PdSeS (space group P3m1, no. 156), 2D sheet, 1 layer thick / r²SCAN+D3(BJ) / average distance from each atom to its closest neighbor 2.431 Å / thickness t measured between outermost atomic centres 2.602 Å / length of lattice vector a 3.580 Å
ZrRh2 (space group Pnma, no. 62) / MACE-MPA-0 (machine-learned potential) / bulk modulus B 197 GPa
molybdic oxide-II, Zn replacing Mo, doped with 25% zinc / r²SCAN+rVV10 / calculated widest band gap in the vicinity of the Fermi level 0.733 eV / calculated energy separation between the highest filled and lowest empty states 0.509 eV; vs expt.: undoped MoO3 (α, orthorhombic, Pnma): optical gap 3.1 eV (powder, 298 K, approximate, UV-Vis diffuse reflectance)
Zr10Ga3Bi3 (space group P-62m, no. 189), neutral Ga-on-Zr antisite (next to 3 Bi, 2 Ga and 10 Zr), 32-atom cell, chemical potentials of the pure elements / LDA (remark: doubtful: it includes the strain energy of another functional's geometry) / E_form 0.34 eV
olivine cobalt(III) phosphate, Mg replacing Co, site fraction 1/8 / HSE (remark: not the ground state; doubtful: it includes the strain energy of another functional's geometry) / substitutional energy -1.07 eV
3R-copper indium oxide, Li replacing In, site fraction 1/7 / GGA-PBEsol / substitutional energy 1.09 eV
TaAsTe (space group Immm), (001) surface, 19.3 Å film / r²SCAN+SOC / average DOS within approximately ±0.2 eV of the Fermi level 0.531 states/eV per atom
TiB (space group Pnma) / GGA-PBEsol / average DOS within approximately ±0.4 eV of the Fermi level 0.541 states/eV per atom
RaSrCdSb2 (space group Cmc2_1, no. 36) / SCAN+rVV10 / hole conductivity effective mass (directional harmonic mean) 0.205 m_e
Sc4CSeS (space group Imma, no. 74) / r²SCAN / volume per atom 19.6 Å³ per atom
CaMgIn (space group P4/nmm), Sn substituting for Mg, 1 in 16 / LDA / average DOS within approximately ±0.4 eV of the Fermi level 0.499 states/eV per atom
YSc4In2N7 (space group C2/m, no. 12), Lu replacing Sc (site 1 of 2), doped with 12.5% lutetium / HSE / length of lattice vector a 10.70 Å / b-axis length 3.271 Å / c-axis length 9.861 Å / average distance from the dopant site to its 6 nearest neighbors 2.323 Å / volume change per atom 1.286 %
BaSbAs(11-20) surface (space group P3m1, no. 156), d_slab = 9.6 Å / LDA / average DOS within approximately ±0.2 eV of the Fermi level 0.550 states/eV per atom
Hf2S3Se (space group Pm), sheet, 2 layers / GAM / electron effective mass m* 0.45 m_e
NaLiMnBr2Cl2 (space group Pm) / r²SCAN / magnetic moment 0.71 μB per atom
ZrPtSSe3 (space group Pm), sheet, 1 layer / HSE06+D3 (remark: doubtful) / E_vac − E_CBM 4.56 eV